DFT results

## tetragonal Y5PdZn4 (#123)
r2SCAN results
density of states at the Fermi level: 0.77 per eV per atom

## orthorhombic TiCoCu (#63)
r2SCAN results
net spin moment: 0.0 Bohr magnetons per atom

## orthorhombic K3TaSe4 (#62)
r²SCAN+rVV10 results
average volume per atom: 32 Å³ per atom

## trigonal CaAt2 (#164)
r²SCAN+rVV10 shifted to the HSE06 gap results
direct-transition absorption onset at α = 1 × 10⁴ cm⁻¹: 3.96 eV
calculated onset energy in excess of the band gap E_g: 0.14 eV
direct-transition absorption onset at α = 10 × 10⁴ cm⁻¹: 4.59 eV
direct-transition absorption coefficient α(589 nm): 0.00 per μm
η_max of an ideal 0.5 μm thick solar cell (direct transitions only): 0.1 %

## orthorhombic BaCuMnS3 (#63)
r2SCAN results
main component V_zz of the EFG tensor at Ba: 6.94 ×10²¹ V/m²
asymmetry parameter of the electric field gradient at Ba: 0.05
modulus of the barium nuclear quadrupole coupling e²Qq/h: 39.6 MHz
highest nuclear quadrupole resonance frequency of barium: 19.8 MHz
main component V_zz of the EFG tensor at Cu: -1.56 ×10²¹ V/m²
asymmetry parameter of the electric field gradient at Cu: 0.01

## C2H3CdCl2N3S (P21/c)
r²SCAN+rVV10 results
pressure coefficient of the band gap dE_g/dP: -76.4 meV/GPa
calculated derivative of the band gap with respect to ln V: 1.35 eV
calculated direct-gap volume deformation potential a_V: 1.39 eV
K: 17.7 GPa

## orthorhombic Sc6Mn2Ag (#71)
r2SCAN results
nearest-neighbour Mn–Mn distance: 2.44 angstrom
minimum Sc–Mn interatomic distance: 2.65 angstrom
minimum Sc–Ag interatomic distance: 2.92 angstrom

## orthorhombic MnInGaO4 (#74)
r²SCAN+U results
minimum Ga–O interatomic distance: 1.88 angstrom
minimum In–O interatomic distance: 2.16 angstrom
minimum Mn–O interatomic distance: 2.19 angstrom